Simulation summary

Within GGA-PBEsol, a (001)-oriented surface of orthorhombic Fe₂Ir (space group Cmcm, orthorhombic) (4.0 Å thick) (remark: not the ground state) is found to have a magnetic moment of 1.81 μ_B/atom.
Within LDA, MgMnCu2S4 (space group I-42m) is found to have a magnetic moment of 0.38 μ_B/atom.
triclinic Cs₄Cu₃NiAs₄ (space group P1, triclinic) was studied in HISS, where its magnetic moment equals 0.08 μ_B/atom.
Within HSE, a (001)-oriented surface of tetragonal Fe₄Al₃ (space group I4/mmm, tetragonal) (9.8 Å thick) is found to have a magnetic moment of 1.48 μ_B/atom.
Within HSEsol, a (110)-oriented surface of cubic PuTe (space group Fm-3m, cubic) (8.7 Å thick) is found to have a magnetic moment of 3.00 μ_B/atom.
Within MGGAC, monoclinic Al₂V₂O₇ (space group C2/c, monoclinic) is found to have a magnetic moment of 0.18 μ_B/atom.
tetragonal Zr₂Ir₂CoNiAl₂ (space group P-4m2, tetragonal) was studied in WC, where its magnetic moment equals 0.14 μ_B/atom.
The (10-11) surface of CoNi (space group P-3m1) (6.2 Å film) was studied in GGA-PBEsol, where its magnetic moment equals 1.21 μ_B/atom.
A (100)-oriented surface of tetragonal FeCo₅Zn₂ (space group I4/mmm, tetragonal) (7.9 Å thick) was studied in HSE, where its magnetic moment equals 1.52 μ_B/atom.
Within optPBE-vdW, monoclinic Hf₂CoNi₆ (space group C2/m, monoclinic) is found to have a magnetic moment of 0.06 μ_B/atom.
Within r²SCAN, cubic MoFe₂Al (space group Fm-3m, cubic) (remark: not the ground state) is found to have a magnetic moment of 0.23 μ_B/atom.
FeAl (space group Imma) was studied in HSE, where its magnetic moment equals 1.24 μ_B/atom.